First-principles data

Crystal  Symmetry  Method  Result  experiment
Li2ScNpSe4  P2/m  DFT (r2SCAN)  EFG Vzz (Sc) -0.68 ×10²¹ V/m²; η of the EFG at Sc 0.67; absolute value of the nuclear quadrupole coupling constant of scandium 3.64 MHz; highest NQR transition frequency for Sc 0.743 MHz  -
Sr2CaPt9  #166  DFT (r2SCAN)  lightness (L*) 83; a* -2; b* 5; C* value in CIELAB color space 6  -
K2H(BH4)  #44  DFT (r2SCAN)  calculated minimum direct band gap 4.28 eV  -
LaNiPN  #129  DFT (r2SCAN)  reflectivity (450 nm) 33 %; reflectivity (550 nm) 29 %; reflectivity (633 nm) 25 %; reflectivity (650 nm) 25 %  -
W3O8  #65  r2SCAN+U  E_form -2.1 eV/atom  W3O8 (phase not stated): formation enthalpy -2.1032 eV/atom (298 K)
BaHgPaBr6  #163  r2SCAN+rVV10  calculated bandgap energy 1.2 eV  -
Y2RuIrIn  Imm2  DFT (r2SCAN)  reflectivity (450 nm) 49 %; reflectivity (550 nm) 48 %; reflectivity (633 nm) 48 %; reflectivity (650 nm) 49 %  -
CuSeO3  P-1  DFT (r2SCAN)  stiffness coefficient c11 94.8 GPa; stiffness coefficient c12 18.1 GPa; stiffness coefficient c13 27.0 GPa; stiffness coefficient c22 19.0 GPa; stiffness coefficient c23 18.1 GPa; stiffness coefficient c33 67.4 GPa  -